Ba₂Mn₂Ni₂Sb₃As in C2, no. 5 by SevenNet-l3i5 (machine-learned potential) (remark: doubtful: the cell and its end members may not have kept one structure) => energy of mixing from BaMnNiAs2 and BaMnNiSb2 in the I-4m2 structure -4.127 meV/atom
HfZrSe3Te in P3m1, -2.25% uniaxial strain along [1-100], other dimensions held by MVS => density of states within about 0.2 eV of the Fermi level 0.118 states/eV per atom
MgInAlSe₄ in I4̄, no. 82, biaxially strained by +1% in the (110) plane by r²SCAN+D3(BJ) => calculated smallest direct gap 2.378 eV
Sc₂InYN₄ in Cmmm, no. 65 by DFT-r2SCAN => density 5.780 g/cm³, mean distance to the nearest neighbour 2.311 Å, lattice constant a 6.509 Å, lattice constant b 9.366 Å, lattice constant c 3.295 Å, mean distance from the Y site to its 6 nearest neighbours 2.331 Å